Simulation summary

In the lab, MoC (phase not stated) shows a formation enthalpy of -28.5 kJ/mol (298.15 K). According to r2SCAN, cubic molybdenum monocarbide (Fm-3m) has a formation energy of 0.2 eV/atom.
According to r2SCAN, orthorhombic yttrium titanium nitride (YTi4N5) (Immm) has a formation energy of -1.8 eV/atom.